Calculated properties

| Formula | Symmetry | Case | Theory | PBEsol rms displacement of Cs along one axis at 298 K [angstrom] |
|---|---|---|---|---|
| ThLiCsTe3 | Cmcm, orthorhombic | element: Cs | PBEsol, harmonic | 0.170 |
| MgYCsTe3 | Cmcm, orthorhombic | element: Cs | PBEsol, harmonic | 0.182 |